Computed values

[DFT-r2SCAN] NiAl (space group Pm-3m), freestanding 0.72-nm-thick (100)-oriented thin film, 5 atomic layers, Al-terminated on both sides, ordered O adlayer of 6.1 atoms/nm² on the top surface: z(O) − z(highest film atom) = 1.16 Å, shortest O–Al adsorbate–substrate distance = 1.76 Å
[RPBE on r2SCAN+rVV10 geometries] single Zn atom on freestanding pristine monolayer GaS (remark: the same calculation in r2SCAN+rVV10 missed its lab check): −ΔE_ads at the most stable site, relative to the free atom = -0.09 eV, transition-state energy relative to the isolated atom, for passage through the sheet = 2.65 eV
[a collision-limit estimate on PBE0-D3(BJ) with Lindemann falloff] gas-phase reaction cyclo[CH(CH3)CH2CH2CH2CH2] → cyclo[CH2CH2CH2CH2CH] + CH3 (remark: not checked against measurements): log10 of an upper bound on the rate constant in s⁻¹ at 300 °C, in 100 Pa of N₂ = -12.5
[DFT-HSE06] missing O atom with N added, near the boundary of amorphous Al₂O₃ on amorphous InGaZnO₄, in the amorphous Al₂O₃, 1.2 Å away from interface 1 (remark: one site in one model; a metastable level; includes a wider rearrangement of the stack; this method missed its lab check): Fermi level above the amorphous InGaZnO₄ VBM at which charge states +3 and +2 have equal formation energy = 1.06 eV
[r2SCAN + harmonic transition-state theory] near-interface oxygen vacancy in a-HfO₂/a-InGaZnO₄, 1.5 Å into the amorphous HfO2 from interface 2, total charge 0, reaction: the O vacancy + H2 → 2 H on its cations (remark: one path at one site in one model; only H's modes are counted; no tunnelling; not checked against measurements): reverse H/D kinetic isotope effect at 125 °C = 1.6, reverse H/D kinetic isotope effect at 400 °C = 1.5
[DFT (LDA)] hexagonal wurtzite GaN having Mg on 18.8% of its cation sites and compensating vacancies on 6.25% of its N sites, 0 GPa, Ga₃₉Mg₉N₄₅ quasirandom supercell, single configuration (remark: not checked against measurements): k_t² = 3.1 %
[r2SCAN+rVV10] Zr-doped rocksalt Al₀.₇₅Sc₀.₂₅N with Zr on 6.25% of cation sites and charge-compensating cation vacancies on 2.08%, 0 GPa, Al₃₂Sc₁₂Zr₃N₄₈ quasirandom supercell, single configuration: cell volume normalised by the number of cation sites = 18.76 Å3
[r2SCAN+rVV10] amorphous Hf2Si2O5N2, reaction Si-O + H2O → Si-OH + H-O of one molecule with one Si-O bond, mean over 3 typical bonds (remark: this method missed its lab check on reaction energies; a learned potential made the glass; the search is unsure in glasses with a metal; at some sites the attacked bond doesn't fully break): E(product) − E(empty glass) − E(free molecule) = 0.44 eV